Computed values

orthorhombic InS [Pnnm]; r²SCAN; hole effective mass in the lightest direction: 0.29 m_e; mh* along the heaviest direction: 0.87 m_e; separation ΔE between the top valence band and the next lower band at the hole band edge: 0.97 eV; minimum energy separation to the next conduction band for states near the CBM: 0.64 eV; min[E_VB1(k) − E_VB2(k)] for the top two valence bands near the VBM (r2SCAN): 0.57 eV
perovskite barium stannate; a calculation of effective masses (r2SCAN on HSE06's structure, without spin-orbit coupling); hole effective mass in the lightest direction: 1.93 m_e; mh* along the heaviest direction: 1.93 m_e; separation ΔE between the top valence band and the next lower band at the hole band edge: 0.00 eV; minimum energy separation to the next conduction band for states near the CBM: 3.84 eV; minimum splitting between the top two valence bands near the VBM: 0.00 eV
AgLuS2 [I41md, #109]; a calculation of effective masses (r2SCAN on HSE06's structure, without spin-orbit coupling); hole effective mass in the lightest direction: 0.45 m_e; mh* along the heaviest direction: 3.29 m_e; separation ΔE between the top valence band and the next lower band at the hole band edge: 0.00 eV; minimum energy separation to the next conduction band for states near the CBM: 0.42 eV; minimum splitting between the top two valence bands near the VBM: 0.00 eV
Zr2COI2 [P2/c, #13]; r2SCAN+D4; hole effective mass in the lightest direction: 0.40 m_e; mh* along the heaviest direction: 4.06 m_e; separation ΔE between the top valence band and the next lower band at the hole band edge: 0.44 eV; average in-plane electron effective mass: 0.45 m_e